Simulation summary

aqueous cleavage of the Si-F bond of Si(SiH3)3-F (a cluster model of silicon after a halogen's etch) by water (helped by NH4⁺), 3 further explicit waters, etchant at 1 mol/L, an alternative to the lowest path found, associative path by r2SCAN-D4/SMD//B3LYP-D4 (remark: this method missed its lab check) → Gibbs free energy barrier at 25 °C (largest rise from the reactants or any preceding minimum) 73.0 kJ mol⁻¹
a-GaZnO (Ga:Zn = 1:1), O atom (bonded to 1 Ga and 2 Zn; 3.42 Å from the defect) at an O vacancy holding one H (charge -1; as H on metal; the missing O was bonded to 2 Ga and 2 Zn; nearest metals Ga at 1.5 Å, Ga at 1.6 Å, Zn at 1.9 Å, Zn at 2.4 Å and Zn at 2.9 Å) by DFT (r2SCAN) (remark: such values missed their lab check; a learned potential made the glass; metals trap two of the electrons, and in HSE06 such forms are almost never as stable as charge +1) → C_Q(¹⁷O) -3.67 MHz, EFG asymmetry parameter η 0.72
CH3/NiAl(110) with mixed Al/Ni termination by optB88-vdW//rev-vdW-DF2 (remark: the same calculation in rev-vdW-DF2 missed its lab check) → adsorption energy (negative values indicate binding) -1.59 eV, formation energy (reference species: CH4(g), H2(g)) 0.82 eV
Ge-substituted rutile TiO2 (6 Ge_Ti per 8-f.u. cell), one quasi-random cell, stress-free, space group Imm2, the ideal rutile cell's axes a ≤ b by PBEsol on r2SCAN+rVV10 geometries (remark: not checked against measurements) → average oxygen Born charge along a -2.33 e, mean Born effective charge Z*bb of O -2.33 e, average Born effective charge of O along the c axis -2.57 e
single B_Al defect in the first atomic layer of CoAl(110) (Al/Co termination) by BEEF-vdW on rescaled rev-vdW-DF2 geometries (remark: the same calculation in rev-vdW-DF2 missed its lab check on pure metals) → B-on-Al defect formation energy E_f (chemical potentials: gas-phase BH3 − 3/2 H2 for B, elemental solid for Al) 0.84 eV, energy of segregation from the corresponding site 4.1 Å deep to this site (negative if favorable) -0.24 eV
ClO⁻ formation by electron attachment to gas-phase HOCl with loss of a neutral hydrogen atom by PBE0-D3(BJ)//ωB97X-D3(BJ) (remark: not checked against measurements) → Eth (thermochemical, 0 K) 1.74 eV
t-phase Hf0.5Zr0.5O2 (P42/nmc) with 6.25% Sc (cation-site basis) and 1.56% compensating O vacancies (O-site basis), clamped to the polar phase's (001) plane at -2% biaxial strain, in its own lowest orientation, one quasi-random Hf15Zr15Sc2O63 cell by DFT (LDA) (remark: the same calculation in r2SCAN+rVV10 missed its lab check) → orientationally averaged static dielectric constant, clamped cell 36.4, strain-clamped static relative permittivity normal to the film, fourfold axis perpendicular to the film normal 47.3, smallest principal component of the clamped static dielectric tensor 20.3, intermediate principal static κ at fixed strain 40.1, largest principal static dielectric constant at fixed strain 48.7
one Pd atom on free-standing pristine monolayer 1T-PtSe2 by r2SCAN+rVV10 (remark: not checked against measurements; may not be converged) → permeation barrier across the sheet, referenced to the landing site 2.35 eV
amorphous Al2O3 with 7.2 OH per nm², reaction C3H9OSi* + H2O → C3H10OSi + OH* at a full inhibitor layer of (dimethylamino)trimethylsilane (bound by SiMe3(NMe2) + H* → SiC3H9* + C2H7N; 2.7 per nm²), 1.11 nm² cell by HSE06-D3(BJ)//r2SCAN+rVV10 (remark: r2SCAN+rVV10 missed its lab check on layers' densities and losses; a higher saddle may lie on the way; one patch of a glass that a learned potential made; other bonds change too; the slab has a lower form) → activation barrier relative to the adsorbed state 1.33 eV, TS energy relative to separated reactants 0.58 eV
P21/c monoclinic HfO2 with cation-site Gd (3.12%) and anion-site F (1.56%), stress-free, one quasi-random Hf31GdO63F cell by r2SCAN+rVV10 → orientationally averaged static dielectric constant, clamped cell 17.2, smallest principal component of the clamped static dielectric tensor 14.2, intermediate principal static κ at fixed strain 18.0, largest principal static dielectric constant at fixed strain 19.5
B-substituted wurtzite GaN (8.33% cation-site substitution), (0001) film at +2% biaxial strain, one quasi-random Ga44B4N48 cell by r2SCAN+rVV10 (remark: not checked against measurements) → static dielectric tensor component ε11 = ε22 at constant strain (3 ∥ c) 10.51, clamped static relative permittivity along the c axis 11.04
gaseous AlH(OiPr), name: hydrido(isopropoxo)aluminium by ωB97M-V//ωB97X-D3(BJ) → E(cation//cation) − E(cation//neutral) -0.99 eV, energy of the optimised anion relative to the vertically formed anion -0.35 eV